Computed values

fully quasi-harmonic phonons in HSE06 (with r²SCAN's k-mesh correction) gives AlSiCN in Pmn2_1 a directionally averaged coefficient of linear thermal expansion at 300 K from HSE06 within the full quasiharmonic approximation of 2.7 10⁻⁶/K. a photodiode's simulation (drift-diffusion, with HSE06's gap and carriers and r²SCAN's spectrum) predicts that magnesium silicide in Fm-3m has an efficiency-bandwidth product of 0.00 GHz. r²SCAN+rVV10 predicts that the (210) surface of tellurium hexafluoride in Pnma has an IP of 11.10 eV. DFT-HSE06 predicts that LaCuSe2 in P21/c has a calculated direct gap Eg^dir of 1.72 eV. AMSET (on r²SCAN's bands) gives monoclinic scandium oxyfluoride (wavelength: 193, thickness: 2000, diameter: 50, bias: 3, gap: HSE06, bands: semilocal, shift: -0.4) (remark: with an input set by hand) a μn (photodiode) of 5.9 cm2/V·s and a μh (photodiode) of 12.1 cm2/V·s. DFT-r2SCAN predicts that ScHf5N3 (scandium hafnium nitride) in C2/m has a calculated band gap of 0.00 eV. DFT-HSE06 gives Zn4Se3S in R3m a calculated direct gap Eg^dir of 2.40 eV, a ρ of 4.93 g cm⁻³ and an E_compound − E_competing phases of 10 meV/atom. r²SCAN+rVV10 predicts that Ca2HgSe3 (calcium mercury selenide) in Cc has a compression modulus of 40 GPa.